monoclinic ZrO2 (P21/c), Pt on Zr's site, net spin 2 μB at charge +2 and 1 μB at charge +1; DFT-HSE06 (remark: the same atoms are lower as another defect; the host also self-traps holes; such barriers missed their lab check, and real ones can be far lower); classical capture barrier from the configuration-coordinate curves (hole capture at charge +1) 0.08 eV
gas-phase reaction Hf(NH2)I3 + NH3 → Hf(NH2)2I2 + HI; transition-state theory with Eckart tunneling on PW6B95-D3(BJ)//ωB97X-D3(BJ) (remark: the same calculation in ωB97M-V missed its lab check on rates); log10 of the rate constant in cm³ molecule⁻¹ s⁻¹ (100 °C, high-pressure limit) -23.9; log10 of the rate constant in cm³ molecule⁻¹ s⁻¹ (200 °C, high-pressure limit) -21.8; log10 of the rate constant in cm³ molecule⁻¹ s⁻¹ (300 °C, high-pressure limit) -20.5; log10 of the rate constant in cm³ molecule⁻¹ s⁻¹ (400 °C, high-pressure limit) -19.4
SiO2-covered 4H-SiC(1-100), C atom (bonded to 1 C at 1.51 Å and 3 Si at 1.94 to 1.98 Å; bonded to the added C; 1.1 Å into the 4H-SiC from the interface) at interstitial C (charge +1; spin moment 1 μB; 0.9 Å into the 4H-SiC from the interface) in a stack; DFT-HSE06 (remark: one small model of the interface; includes a wider rearrangement of the stack; atoms move off their sites); intrinsic-atomic-orbital (IAO) charge of C (ground state) -0.73 e
hexagonal BN (boron nitride) (P63mc), (10-10) cleavage, wurtzite phase, interplanar distance 1.47 Å at the cut, each surface terminated by B and N; r2SCAN+rVV10 on r2SCAN geometries (remark: not checked against measurements); relaxed work of separation (both faces together, in the 1×1 cell) 4.87 J/m²; rigid work of separation (both faces together, unrelaxed) 9.01 J/m²; peak traction (in rigid separation, estimated at r2SCAN's peak opening) 83.8 GPa